DFT results

| Formula | Space group | Theory | Calculated band gap [eV] |
|---|---|---|---|
| MgHgSe2 | R3m | hybrid DFT (HSE06) | 1.1 |